Be₃TeSe₂ in P3m1
functional: r²SCAN
r2SCAN-calculated ε_inf: 6.09

Hf₁₂Re₅Os₄Ag₅ in Cmmm
functional: r²SCAN
shear modulus: 91 GPa
E: 234 GPa

Sb(BF4)F4 in Cmcm, (101) surface
functional: r2SCAN+rVV10
E_surf: 0.12 J/m2

Tb₅Ag₂Sb in Pna2₁, (2 0 1) facet
functional: r2SCAN+rVV10
E_surf: 1.21 J/m2

Sm₂RhSi in Amm2
functional: r²SCAN
D_calc: 7.79 g/cm³
E_hull (compound itself excluded from the hull): 21 meV atom⁻¹
Fermi-level density of states: 0.57 per eV per atom

OsSiAsP in Pnma
functional: r²SCAN
heat of formation: -0.33 eV/atom

Nb₄Mo₁₀P₇S₁₄ in P321
functional: r2SCAN+rVV10
total magnetic moment per atom: 0.00 Bohr magnetons per atom

Tl₈Mo₃O₂₀(SeO₄) in P1
functional: HSE06
calculated smallest direct band-gap energy Eg,dir: 1.61 eV

Mg₃NiTi₄N₈ in P4̄m2
functional: r²SCAN
D_calc: 4.73 g/cm³
E_hull (compound itself excluded from the hull): 46 meV atom⁻¹
crystal binding energy relative to isolated atoms: 5.55 eV/atom

Ca₂Fe₂O₅ in Ima2
functional: HSE06
calculated smallest direct band-gap energy Eg,dir: 3.32 eV

CeC in Fm3̄m
functional: r²SCAN
shear modulus: 42 GPa
E: 113 GPa

KTa4Re2Sb4 in P4/mmm
functional: r2SCAN+rVV10
volume: 23.8 Å^3/atom

PdRuIr₂Te₈ in P1̄
functional: r2SCAN+rVV10
incompressibility: 112 GPa

Ca₃Ti₂O₇ in Cmc2₁
functional: HSE06
total magnetic moment per atom: 0.00 Bohr magnetons per atom

Rb₃Ac₂AuS₄ in R3̄m, neutral S monovacancy
functional: r²SCAN
change in total supercell magnetisation on introducing a vacancy: 0.00 μB

Rb₃Mg₂ZnAs₃ in Pmmn
functional: HSE06+D3
calculated energy gap: 1.80 eV